[LDA+U] NpO₂F₂, two-dimensional structure: maximum site-projected spin moment = 1.132 μ_B
[r2SCAN+rVV10] MnPtSe2S2 (Cm), 1 + 1 superlattice: maximum site-projected spin moment = 3.351 μ_B
[DFT (PBEsol)] Hf₂Zr₂MnFe₃ intermetallic (P4mm), 2 + 2 superlattice (remark: doubtful): maximum site-projected spin moment = 0.250 μ_B
[HSE06+D3(BJ)] HfVSe₄ (hafnium vanadium selenide) (P3̄m1), 1 + 1 superlattice: maximum site-projected spin moment = 1.364 μ_B
[r2SCAN+rVV10] Cs2MnCdBr6 (P-3m1), 1 + 1 superlattice: maximum site-projected spin moment = 4.597 μ_B
[DFT (PBEsol)] LaAmI₆ (lanthanum americium iodide) (P6̄), 1 + 1 superlattice: maximum site-projected spin moment = 6.172 μ_B
[HISS] Fe3CuBi2Sb2Te4 (P1), 2 + 2 superlattice (remark: not the ground state): maximum site-projected spin moment = 2.904 μ_B
[DFT (PBEsol)] RbGdSeS (P2/m): maximum site-projected spin moment = 6.929 μ_B
[DFT-LDA] Mn₂FeIr₂CoAlGa (Pmm2), 1 + 1 superlattice: maximum site-projected spin moment = 2.940 μ_B
[rev-vdW-DF2+SOC] SmBiO₂Br₂ (P4mm), 1 + 1 superlattice: maximum site-projected spin moment = 4.992 μ_B, maximum on-site orbital magnetic moment (absolute value) = 2.196 μ_B
[SCAN] NaCuMnTeSe (P3m1), 1 + 1 superlattice: maximum site-projected spin moment = 4.276 μ_B
[HSE06 hybrid DFT] CoCuF4 (Cmmm), 1 + 1 superlattice: maximum site-projected spin moment = 2.790 μ_B
[HSE06 hybrid DFT] MnS₂ (manganese sulfide) (P3̄m1): maximum site-projected spin moment = 3.439 μ_B [expt.: MnS2 (pyrite, Pa-3): ordered moment = 5 μB (for Mn)]
[HSE06 hybrid DFT] CuAgAlFeS4 (I-4), 1 + 1 superlattice (remark: not the ground state): maximum site-projected spin moment = 3.824 μ_B
[HSE06 hybrid DFT] rutile VO₂ (P4₂/mnm): maximum site-projected spin moment = 0.893 μ_B
[PBEsol+U] GdVO4 (I41/amd): maximum site-projected spin moment = 6.847 μ_B
[AM05] Sc2Ti2GaGe (P4mm), 1 + 1 superlattice (remark: doubtful: the run may have ended in a false, metastable or unconverged electronic or spin state): maximum site-projected spin moment = 0.004 μ_B
[HSE06 hybrid DFT] BaSrFeRuO₆ (R3̄m), 2 + 2 superlattice: maximum site-projected spin moment = 4.153 μ_B
[HSE06 hybrid DFT] Li₂MnBr₄ (lithium manganese bromide) (Cmmm): maximum site-projected spin moment = 4.631 μ_B
[HISS] alpha-MnSe (Fm3̄m) (remark: not the ground state): maximum site-projected spin moment = 4.729 μ_B
[r2SCAN+rVV10] WMnO₄ (tungsten manganese oxide) (Cmcm) (remark: not the ground state): maximum site-projected spin moment = 4.320 μ_B [expt.: WMnO4 (P2/c): ordered moment = 4.42 μB (for Mn)]
[PBE0-1/3] VSnO4 (Cmmm), 1 + 1 superlattice: maximum site-projected spin moment = 0.886 μ_B
[HSE06 hybrid DFT] Sr2MnZnO2SeS (P3m1), 2 + 2 superlattice: maximum site-projected spin moment = 4.448 μ_B, median energy of optical transitions = 7.820 eV
[r2SCAN meta-GGA] KRbGd₂Se₂S₂ (P2/m), 1 + 1 superlattice: maximum site-projected spin moment = 6.769 μ_B